Computed values

With rev-vdW-DF2, we obtain for ZrCl4 on clean Pt(111) (undissociated, 0.94 molecules/nm²) a shortest bond from adsorbate Zr to surface Pt of 2.54 Å.